trigonal Te (P3$_{1}$21, #152), biaxially strained by -0.75% in the (10-10) plane by DFT-PBE -> energy difference ΔE with respect to the unstrained lattice 0.565 meV atom⁻¹, average in-plane normal stress (+ tensile, − compressive) -0.338 GPa
trigonal S1 Zn1 (P3m1, #156), +4.5% shear deformation between [1-100] and [11-20] by PET-MAD-S 1.6+D3(BJ) (machine-learned potential) -> energy difference ΔE with respect to the unstrained lattice 4.064 meV atom⁻¹, shear component of the stress tensor 1.552 GPa
trigonal Fe1 Ni4 Pt1 (P3m1, #156), biaxially strained by +1% in the (0001) plane by EAM (force field) -> energy difference ΔE with respect to the unstrained lattice 2.274 meV atom⁻¹, average in-plane normal stress (+ tensile, − compressive) 3.055 GPa
hexagonal Li8 O6 Si1 (P6$_{3}$cm, #185), +3% shear deformation between [11-20] and [1-100] by rigid-ion Morse (force field) -> energy difference ΔE with respect to the unstrained lattice 1.053 meV atom⁻¹, shear component of the stress tensor 1.210 GPa